crystal	system	theory	remark	result
amorphous SiO2 with 4.1 OH per nm²	reaction [C2F3O2]* + MoCl5 → Cl* + [C2F3O2]MoCl4 at a full inhibitor layer of CF3COOH (bound by CF3COOH + OH* → C2O2F3* + H2O; 3.4 per nm²), less one molecule per cell,, 1.45 nm² cell, gas at 10 Pa	transition-state theory on r²SCAN+rVV10	not checked against measurements; one patch of a glass that a learned potential made; the slab has a lower form; with estimated vibrations	log10 of the net rate per site in s⁻¹ at 250 °C, ignoring competing reactions -13.4; log10 of the net rate per site in s⁻¹ at 400 °C, ignoring competing reactions -10.6; log10 of the net rate per site in s⁻¹ at 550 °C, ignoring competing reactions -8.8
bare tungsten(110)	reaction HfCl4 → HfCl3* + Cl* at a full inhibitor layer of ethanethiol (bound by EtSH → C2H5S* + ½ H2; 6.1 per nm²), less one molecule per cell,, 1.48 nm² periodic slab, gas held at 10 Pa	transition-state theory on r²SCAN+rVV10	not checked against measurements; from a constrained structure, not a true saddle; the product can fall back, so it assumes a further step that takes 1 s; the top may be a constrained point on the way into the layer; with estimated vibrations	log10 of the net rate per site in s⁻¹ at 150 °C, ignoring competing reactions 1.1; log10 of the net rate per site in s⁻¹ at 250 °C, ignoring competing reactions 0.6; log10 of the net rate per site in s⁻¹ at 350 °C, ignoring competing reactions -1.3
β-Si3N4(0001) with 6.0 OH and 6.0 NH per nm²	reaction O-H* + RuCpEt(CO)2 → O-Ru(C5H5)(CO)2* + C2H6 (RuCpEt(CO)2 = dicarbonyl(cyclopentadienyl)(ethyl)ruthenium), 1.50 nm² cell, gas at 10 Pa	transition-state theory on ωB97M-V//r²SCAN+rVV10	r2SCAN+rVV10 missed its lab check on sticking probabilities; the slab has a lower form	log10 of the net rate per site in s⁻¹ at 150 °C, ignoring competing reactions -8.2; log10 of the net rate per site in s⁻¹ at 250 °C, ignoring competing reactions -6.9; log10 of the net rate per site in s⁻¹ at 350 °C, ignoring competing reactions -6.0; log10 of the net rate per site in s⁻¹ at 450 °C, ignoring competing reactions -5.3
bare ruthenium(0001)	reaction Ru(dmbd)(CO)3 → Ru(dmbd)(CO)2* + CO* (Ru(dmbd)(CO)3 = tricarbonyl(2,3-dimethylbutadiene)ruthenium) at a full inhibitor layer of aniline (bound by aniline → C6H6N* + ½ H2; 1.9 per nm²), 1.57 nm² periodic slab, gas held at 10 Pa	transition-state theory on optB88-vdW//r²SCAN+rVV10	not checked against measurements; from a constrained structure, not a true saddle; the rate leaves out the wait in a deeper state, so may be far too fast; the top may be a constrained point on the way into the layer; with estimated vibrations	log10 of the net rate per site in s⁻¹ at 150 °C, ignoring competing reactions 2.3; log10 of the net rate per site in s⁻¹ at 250 °C, ignoring competing reactions 1.4; log10 of the net rate per site in s⁻¹ at 350 °C, ignoring competing reactions 0.8